Simulation summary

hybrid DFT (HSE06) run on K2Li2ThS4(010) slab [C2/m], film thickness 6.2 Å finished: mean nearest-neighbour distance = 2.558 Å, vertical distance between the film's topmost and bottommost nuclei = 6.619 Å, minimum interatomic distance = 2.305 Å